First-principles data

compound	symmetry	method	result
Ni14ZnAl	Amm2	r2SCAN + spin-orbit coupling	Al orbital moment for magnetization along the c axis -0.001 μB; Al orbital magnetic moment (spin quantization axis along b) -0.002 μB
monoclinic C$_7$H$_5$N (phenyl cyanide)	No. 15	r2SCAN+rVV10	average net Bader charge per H atom 0.09 e